DFT results

When Si₂H₆* → 2 SiH₃* on Cl-precovered Rh(211) (5.6 Cl/nm²) (simulation cell of 1.07 nm² in the surface plane) is calculated with harmonic transition-state theory on r2SCAN+rVV10//rev-vdW-DF2 (remark: the same calculation in rev-vdW-DF2 missed its lab check on clean surfaces' barriers; an adsorbed state may be short-lived; only a state on top of the layer, and a chemisorbed one may have been missed; it may split as it lands; the path may rise further; only an estimate, as no saddle converged; the slab's lower magnetic state isn't used), the log10(k_f/s⁻¹) at 200 °C is 12.7, the log10(k_f/s⁻¹) at 300 °C is 12.4 and the log10(k_f/s⁻¹) at 400 °C is 12.1.

We ran harmonic transition-state theory on rev-vdW-DF2 on the loss of one F atom from adsorbed SiHF₃ to the Pt(111) surface, leaving SiHF₂* and F* (remark: this method missed its lab check on barriers; it probably has a faster way to split; DFT didn't follow the whole path) and found that its log10(k_f/s⁻¹) at 200 °C is 0.2, its log10(k_f/s⁻¹) at 300 °C is 2.1, its log10(k_f/s⁻¹) at 400 °C is 3.5, its log10 of the reverse rate constant in s⁻¹ at 300 °C, per site at unit coverages is 12.0 and its log10 of the reaction probability per gas-surface collision at 300 °C is -11.4.

When the reaction Ir(C2H4)2(acac)* → Ir(C2H4)2* + acac* on Ir(111) precovered with 5.0 C2H5 per nm² (1.61 nm² cell, acac: acetylacetonate) is calculated with harmonic transition-state theory on RPBE//rev-vdW-DF2 (remark: the barrier may be too high, as the path starts above the reactants' lowest state; DFT didn't follow the whole path; may be too fast, as any rise to the separated fragments isn't counted; the reactant is unbound in this method, so this means little), the log10(k_f/s⁻¹) at 200 °C is -44.0, the log10(k_f/s⁻¹) at 300 °C is -34.4 and the log10(k_f/s⁻¹) at 400 °C is -27.6.

When the reaction AlH3(N(CH3)3)* → AlH3* + N(CH3)3* on Al-terminated θ-CuAl2(001) precovered with 2.2 hfac per nm² (1.83 nm² cell, hfac: hexafluoroacetylacetonate) is calculated with harmonic transition-state theory on r2SCAN+rVV10//rev-vdW-DF2 (remark: the same calculation in rev-vdW-DF2 missed its lab check on clean surfaces' barriers; the surface itself rearranges; the layer rearranges into a lower form than its reference; the layer has a lower arrangement that the search missed; counts from the reactant's rearranged layer; the search may have missed a lower arrangement of the layer; no saddle, and the path may rise further; may be too fast, as any rise to the separated fragments isn't counted), the log10(k_f/s⁻¹) at 200 °C is 3.5, the log10(k_f/s⁻¹) at 300 °C is 5.5 and the log10(k_f/s⁻¹) at 400 °C is 6.8.

We ran harmonic transition-state theory on r2SCAN+rVV10//rev-vdW-DF2 on Ru(CH₂CHCHCH₂)(CO)₃* → Ru(CH₂CHCHCH)(CO)₃* + H* on Ru(0001) precovered with 10.1 H/nm² (simulation cell of 1.59 nm² in the surface plane) (remark: the same calculation in rev-vdW-DF2 missed its lab check on clean surfaces' barriers; a ligand is bound by another atom than usual; the search may have missed a lower arrangement of the layer; may be too fast, as any rise to the separated fragments isn't counted) and found that its log10(k_f/s⁻¹) at 200 °C is 8.0, its log10(k_f/s⁻¹) at 300 °C is 8.9 and its log10(k_f/s⁻¹) at 400 °C is 9.6.

We ran harmonic transition-state theory on rev-vdW-DF2 on the splitting of surface-bound SiH₄ into adsorbed SiH₃ and one hydrogen adatom on the silicon-terminated (112) face of tetragonal MoSi₂ precovered with 16.9 fluorine atoms per square nanometer (simulation cell of 1.24 nm² in the surface plane) (remark: this method missed its lab check on clean surfaces' barriers; the surface itself rearranges; the layer has a lower arrangement that the search missed; the layer rearranges into a higher form than its reference, and a lower one may exist; may include a further rebuilding of the surface) and found that its log10(k_f/s⁻¹) at 200 °C is -6.9, its log10(k_f/s⁻¹) at 300 °C is -3.8 and its log10(k_f/s⁻¹) at 400 °C is -1.7.

When SiFI(a) → SiI(a) + F(a) on the Si-terminated (110) face of Mo₅Si₃ is calculated with harmonic transition-state theory on optB88-vdW//rev-vdW-DF2 (remark: the same calculation in rev-vdW-DF2 missed its lab check on barriers), the log10(k_f/s⁻¹) at 200 °C is 3.6, the log10(k_f/s⁻¹) at 300 °C is 5.1, the log10(k_f/s⁻¹) at 400 °C is 6.2 and the log10 of the reverse rate constant in s⁻¹ at 300 °C, per site at unit coverages is 8.2.

We ran harmonic transition-state theory on r2SCAN+rVV10//rev-vdW-DF2 on the reaction CH3CH(CH3)NCCH3* → CH3CH(CH3)NCCH2* + H* on Al/Cu-terminated η2-CuAl(001) (axes b < c < a) (remark: the same calculation in rev-vdW-DF2 missed its lab check on barriers) and found that its log10(k_f/s⁻¹) at 200 °C is 0.8, its log10(k_f/s⁻¹) at 300 °C is 2.8, its log10(k_f/s⁻¹) at 400 °C is 4.2 and its log10 of the reverse rate constant in s⁻¹ at 300 °C, per site at unit coverages is 4.6.